Simulation summary

| formula | space group | system | theory | remark | result |
|---|---|---|---|---|---|
| Cr2B3 | Cmcm | +3.6% shear strain between [100] and [001] | PBEsol+DMFT | - | highest long-lived on-site d-electron moment in the paramagnetic (PM) phase 0.385 Bohr magnetons; largest unscreened (instantaneous) d-shell local moment 1.926 Bohr magnetons; quasiparticle mass enhancement factor m*/mb 1.326 |
| Mo3VS2Se6 | P3m1, trigonal | on the lattice of Hf3VS2Se6 | PBEsol+DMFT | - | highest long-lived on-site d-electron moment in the paramagnetic (PM) phase 1.314 Bohr magnetons; largest unscreened (instantaneous) d-shell local moment 2.087 Bohr magnetons; quasiparticle mass enhancement factor m*/mb 2.064 |
| RuPt6Ag3 | P3m1 | - | PBEsol+DMFT | - | highest long-lived on-site d-electron moment in the paramagnetic (PM) phase 0.298 Bohr magnetons; largest unscreened (instantaneous) d-shell local moment 1.643 Bohr magnetons; quasiparticle mass enhancement factor m*/mb 1.062 |
| MnCo2Pt5Ni2 | P2/m | - | PBEsol+DMFT | - | highest long-lived on-site d-electron moment in the paramagnetic (PM) phase 3.717 Bohr magnetons; largest unscreened (instantaneous) d-shell local moment 3.857 Bohr magnetons |
| CaMn2O5 | Pmmn, orthorhombic | +2% uniaxial strain along [001] | PBEsol+DMFT | - | highest long-lived on-site d-electron moment in the paramagnetic (PM) phase 2.877 Bohr magnetons; largest unscreened (instantaneous) d-shell local moment 3.090 Bohr magnetons |
| MnCo4In3 | R-3m, rhombohedral | +0.5% biaxial strain in the (0001) plane | PBEsol+DMFT | - | highest long-lived on-site d-electron moment in the paramagnetic (PM) phase 3.608 Bohr magnetons; largest unscreened (instantaneous) d-shell local moment 3.755 Bohr magnetons |
| fcc Rh | - | -1% uniaxial strain along [110] | PBEsol+DMFT | - | highest long-lived on-site d-electron moment in the paramagnetic (PM) phase 0.132 Bohr magnetons; largest unscreened (instantaneous) d-shell local moment 1.324 Bohr magnetons; quasiparticle mass enhancement factor m*/mb 1.223 |
| PdCr2Te4 | C2/m, monoclinic | on the lattice of PdTi2Te4 | PBEsol+DMFT | - | highest long-lived on-site d-electron moment in the paramagnetic (PM) phase 3.203 Bohr magnetons; largest unscreened (instantaneous) d-shell local moment 3.457 Bohr magnetons |
| FeSn | P6/mmm, hexagonal | on the lattice of FeGe | PBEsol+DMFT | - | highest long-lived on-site d-electron moment in the paramagnetic (PM) phase 0.871 Bohr magnetons; largest unscreened (instantaneous) d-shell local moment 1.784 Bohr magnetons; quasiparticle mass enhancement factor m*/mb 2.297 |
| TiReAs2 | Pmc21, orthorhombic | - | PBEsol+DMFT | - | highest long-lived on-site d-electron moment in the paramagnetic (PM) phase 0.116 Bohr magnetons; largest unscreened (instantaneous) d-shell local moment 1.612 Bohr magnetons; quasiparticle mass enhancement factor m*/mb 1.077 |
| Hf8FeCoZn2 | I4/mmm | - | PBEsol+DMFT | - | highest long-lived on-site d-electron moment in the paramagnetic (PM) phase 0.505 Bohr magnetons; largest unscreened (instantaneous) d-shell local moment 1.698 Bohr magnetons; quasiparticle mass enhancement factor m*/mb 1.439 |
| Co7Ga | I4/mmm, tetragonal | - | PBEsol+DMFT | - | highest long-lived on-site d-electron moment in the paramagnetic (PM) phase 0.668 Bohr magnetons; largest unscreened (instantaneous) d-shell local moment 1.585 Bohr magnetons; quasiparticle mass enhancement factor m*/mb 2.085 |
| VNi3Se4 | P-42m, tetragonal | - | PBEsol+DMFT | - | highest long-lived on-site d-electron moment in the paramagnetic (PM) phase 0.269 Bohr magnetons; largest unscreened (instantaneous) d-shell local moment 1.892 Bohr magnetons; quasiparticle mass enhancement factor m*/mb 1.590 |
| NbPt | Pm-3m | - | PBEsol+DMFT | - | highest long-lived on-site d-electron moment in the paramagnetic (PM) phase 0.276 Bohr magnetons; largest unscreened (instantaneous) d-shell local moment 1.778 Bohr magnetons; quasiparticle mass enhancement factor m*/mb 1.159 |
| Zn2Ni12CuAg | Cmmm | - | PBEsol+DMFT | - | highest long-lived on-site d-electron moment in the paramagnetic (PM) phase 0.263 Bohr magnetons; largest unscreened (instantaneous) d-shell local moment 1.017 Bohr magnetons; quasiparticle mass enhancement factor m*/mb 2.150 |
| GdMoO4 | I41/amd, tetragonal | - | PBEsol+DMFT | - | highest long-lived on-site d-electron moment in the paramagnetic (PM) phase 0.822 Bohr magnetons; largest unscreened (instantaneous) d-shell local moment 1.635 Bohr magnetons |
| CaRuFeP2 | I-4m2, tetragonal | on the lattice of SrRuFeP2 | PBEsol+DMFT | - | highest long-lived on-site d-electron moment in the paramagnetic (PM) phase 0.276 Bohr magnetons; largest unscreened (instantaneous) d-shell local moment 1.736 Bohr magnetons; quasiparticle mass enhancement factor m*/mb 1.295 |
| Ru2BiO6 | P-31m, trigonal | +3% biaxial strain in the (0001) plane | PBEsol+DMFT | - | highest long-lived on-site d-electron moment in the paramagnetic (PM) phase 1.371 Bohr magnetons; largest unscreened (instantaneous) d-shell local moment 2.012 Bohr magnetons; quasiparticle mass enhancement factor m*/mb 2.861 |
| CuSnF6 | P-31c, trigonal | - | PBEsol+DMFT | - | highest long-lived on-site d-electron moment in the paramagnetic (PM) phase 0.960 Bohr magnetons; largest unscreened (instantaneous) d-shell local moment 0.982 Bohr magnetons |
| Fe5SbAs3 | Imm2, orthorhombic | +4.5% shear strain between [001] and [100] | PBEsol+DMFT | - | highest long-lived on-site d-electron moment in the paramagnetic (PM) phase 1.411 Bohr magnetons; largest unscreened (instantaneous) d-shell local moment 2.133 Bohr magnetons; quasiparticle mass enhancement factor m*/mb 2.476 |
| Nb3Al | P4/mmm | +3% shear strain between [110] and [001] | PBEsol+DMFT | - | highest long-lived on-site d-electron moment in the paramagnetic (PM) phase 0.077 Bohr magnetons; largest unscreened (instantaneous) d-shell local moment 1.753 Bohr magnetons; quasiparticle mass enhancement factor m*/mb 1.102 |
| C15 ZrCo2 | Fd-3m | +0.5% biaxial strain in the (001) plane | PBEsol+DMFT | - | highest long-lived on-site d-electron moment in the paramagnetic (PM) phase 0.236 Bohr magnetons; largest unscreened (instantaneous) d-shell local moment 1.483 Bohr magnetons; quasiparticle mass enhancement factor m*/mb 1.428 |
| HfZrVS6 | P312, trigonal | - | PBEsol+DMFT | - | highest long-lived on-site d-electron moment in the paramagnetic (PM) phase 1.051 Bohr magnetons; largest unscreened (instantaneous) d-shell local moment 1.907 Bohr magnetons; quasiparticle mass enhancement factor m*/mb 1.949 |
| RhAgCu2 | Pmm2 | - | PBEsol+DMFT | - | highest long-lived on-site d-electron moment in the paramagnetic (PM) phase 0.217 Bohr magnetons; largest unscreened (instantaneous) d-shell local moment 1.247 Bohr magnetons; quasiparticle mass enhancement factor m*/mb 1.254 |
| TiW2Al5 | P4/mmm | -0.5% uniaxial strain along [110] | PBEsol+DMFT | - | highest long-lived on-site d-electron moment in the paramagnetic (PM) phase 0.177 Bohr magnetons; largest unscreened (instantaneous) d-shell local moment 1.582 Bohr magnetons; quasiparticle mass enhancement factor m*/mb 1.060 |
| Co5Au | Cmmm, orthorhombic | - | PBEsol+DMFT | - | highest long-lived on-site d-electron moment in the paramagnetic (PM) phase 1.420 Bohr magnetons; largest unscreened (instantaneous) d-shell local moment 1.795 Bohr magnetons; quasiparticle mass enhancement factor m*/mb 3.406 |
| C49 TiSi2 | - | - | PBEsol+DMFT | - | highest long-lived on-site d-electron moment in the paramagnetic (PM) phase 0.000 Bohr magnetons; largest unscreened (instantaneous) d-shell local moment 1.633 Bohr magnetons; quasiparticle mass enhancement factor m*/mb 1.100 |
| FeB-type TiSi | Pnma, orthorhombic | +1.5% shear strain between [010] and [001] | PBEsol+DMFT | - | highest long-lived on-site d-electron moment in the paramagnetic (PM) phase 0.067 Bohr magnetons; largest unscreened (instantaneous) d-shell local moment 1.638 Bohr magnetons; quasiparticle mass enhancement factor m*/mb 1.138 |
| MnFe2PdPt2 | P4mm, tetragonal | - | PBEsol+DMFT | not the ground state | highest long-lived on-site d-electron moment in the paramagnetic (PM) phase 3.924 Bohr magnetons; largest unscreened (instantaneous) d-shell local moment 4.024 Bohr magnetons |
| Ni2Cu | P2/m | - | PBEsol+DMFT | - | highest long-lived on-site d-electron moment in the paramagnetic (PM) phase 0.308 Bohr magnetons; largest unscreened (instantaneous) d-shell local moment 1.018 Bohr magnetons; quasiparticle mass enhancement factor m*/mb 2.175 |
| MnCo4Pd4 | I4/mmm, tetragonal | on the lattice of MnCo4Ni4 | PBEsol+DMFT | - | highest long-lived on-site d-electron moment in the paramagnetic (PM) phase 3.219 Bohr magnetons; largest unscreened (instantaneous) d-shell local moment 3.460 Bohr magnetons |
| CoCu5Pd3 | Imm2 | - | PBEsol+DMFT | - | highest long-lived on-site d-electron moment in the paramagnetic (PM) phase 1.759 Bohr magnetons; largest unscreened (instantaneous) d-shell local moment 1.901 Bohr magnetons |